Simulation summary

At the r2SCAN+rVV10 level, MgGa2Te2Br2 (P3m1) shows a cell volume per atom of 29.1 Å^3/atom. At the r2SCAN level, VTaSr$_2$O$_6$ (No. 225) shows a largest site-resolved magnetic moment of 1.40 Bohr magnetons, a J$_s$ of 0.00 T, an abs(P(E$_F$)) of 0.0 % and an energy of the lowest non-ferromagnetic order relative to the ferromagnetic state of -32 meV per magnetic atom. According to r2SCAN+rVV10, vacancy-ordered double perovskite caesium titanium bromide has a density ρ of 4.40 g/cm³, an energy relative to the most stable decomposition products of -82 meV atom⁻¹ and a cohesive energy of the solid of 3.47 eV per atom. At the diffusion Monte Carlo on cohesion (with LDA's fixed nodes, against r2SCAN) level, LaHSe (P-6m2) shows a ΔE$_{coh}$ (DMC − DFT) of 0.23 eV per atom. At the r2SCAN level, BaSnB$_2$O$_6$ (No. 176) shows a net magnetic moment μ of 0.00 μ_B/atom. At the r2SCAN level, InEu$_2$Li$_4$Sb (No. 166) shows a computed energy gap of 0.00 eV. At the HSE06 level, WVNaO$_6$ (No. 149) shows a computed minimum direct band gap of 3.37 eV. According to r2SCAN, Cu$_5$O$_8$ (No. 119) has a largest site-resolved magnetic moment of 0.71 Bohr magnetons, a J$_s$ of 0.00 T and an abs(P(E$_F$)) of 0.0 %.